Calculated properties

crystal	symmetry	case	theory	largest PM-state long-lived site magnetic moment along one axis calculated with DMFT [μB]	largest unscreened (instantaneous) local moment along one axis within DMFT [μB]
Sr2Ru3O8	No. 12	double counting: fixed, bands: r2scan, kelvin: 600	r2SCAN+DMFT at 600 K with a fixed double counting, paramagnetic	1.13	1.78
Rb2MnF6	P63mc	double counting: following, bands: pbesol, kelvin: 1200	PBEsol+DMFT at 1200 K, paramagnetic	2.96	3.11